Simulation summary

The reaction Ga-O-H* + InMe3 → Ga-O-InMe2* + CH4 (next cycle's ligand exchange; following O-H* + GaMe3 → O-GaMe2* + CH4 and then O-GaMe2* + H2O → O-GaMe(OH)* + CH4 and then O-GaMe(OH)* + H2O → O-Ga(OH)2* + CH4; the grafted Ga is bonded to one O and one OH of the surface) on α-cristobalite SiO2(101) with 4.9 single silanols per nm² (1.63 nm² cell) was studied in RPBE//r²SCAN+rVV10 (remark: not checked against measurements; the reference surface relaxed to a lower form; the starting fragment isn't quite the equation's), where its adsorption energy before reaction (negative if bound) equals -0.16 eV, its reaction energy (from the separated reactants to the separated products) equals -1.09 eV, its reaction energy (from the separated reactants to the adsorbed products, before desorption) equals -0.71 eV and its desorption energy of the gaseous product equals -0.38 eV.

The etch step (*N)2(*NH)SiF + HBr(g) → (*N)2SiBrF···*NH2 (HBr adding across the Si-N back bond (to *NH)) on β-Si3N4(0001) with surface densities of 6.0 NH2/nm² and 6.0 NH/nm² (A = 1.50 nm² per surface cell) was studied in ωB97M-V//r²SCAN+rVV10 (remark: not checked against measurements; a proton is already shared or passed in the adsorbed state), where its adsorption energy before reaction (negative if bound) equals -1.14 eV.

Within r²SCAN+rVV10, the etch step (*Si)2(*SiBr)SiBr + H(g) → (*Si)(*SiBr)SiHBr + *Si• (H• breaking the Si-Si back bond) on Si(100)-(2×1), with one Br on each dimer atom (1.18 nm² cell) (remark: not checked against measurements) is found to have an adsorption energy before reaction (negative if bound) of -0.09 eV and a reaction energy (from the separated reactants to the product) of -0.80 eV.

The reaction B(CH3)3(g) → B(CH3)2* + CH3* (dissociative adsorption; B(CH3)2 goes to the Ge rest atom and CH3 to the Ge adatom) at an adatom and the nearest rest atom (bare Ge and bare Ge) on clean Ge(111)-(2×2) adatom reconstruction (lateral cell area of 1.66 nm²) was studied in RPBE//r²SCAN+rVV10 (remark: not checked against measurements), where its adsorption energy before reaction (negative if bound) equals 0.40 eV, its reaction energy (from the separated reactants to the product) equals 0.29 eV and its reaction energy (from the separated reactants to the product, at the best site found) equals 0.20 eV.

The reaction Zn(C2H5)2(g) → ZnC2H5* + C2H5* (dissociative adsorption; ZnC2H5 goes to the As atom and C2H5 to the Ga atom) at two bonded surface atoms (bare Ga and bare As) on adsorbate-free GaAs(110) (lateral cell area of 1.35 nm²) was studied in ωB97M-V//r²SCAN+rVV10 (remark: not checked against measurements), where its adsorption energy before reaction (negative if bound) equals -0.98 eV and its reaction energy (from the separated reactants to the product) equals -1.63 eV.

Within HSE06-D3(BJ)//r²SCAN+rVV10, the etch step F2(g) → F (on a further Ge) + F (on the site's neighbour Si and a further Ge), with the surface's Si-Ge parted (the first reaction of F2 near the Si-Si back bond of (*Si)2SiF2; once the site has reacted with 1 F2) on fluorine-passivated Si0.5Ge0.5(100)-2×1 surface with a single F bonded to every dimer atom (near the site: one Si that starts bonded to Si at 2.33, Ge at 2.39, Ge at 2.39 and Ge at 2.40 Å, 1.22 nm² cell) (remark: not checked against measurements; one random arrangement of the alloy) is found to have an adsorption energy before reaction (negative if bound) of 0.00 eV and a reaction energy (from the separated reactants to the product) of -4.58 eV.

Within RPBE//r²SCAN+rVV10, the reaction O-H* + SiI4 → O-SiI3* + HI (first ligand exchange) on hydroxylated monoclinic HfO2(-111), with 2.3 terminal OH and 2.3 bridging OH per nm² (lateral cell size 1.31 nm²) (remark: not checked against measurements; includes a rearrangement of the surface; the reference surface relaxed to a lower form; the surface rearranged as it relaxed) is found to have an adsorption energy before reaction (negative if bound) of 0.43 eV.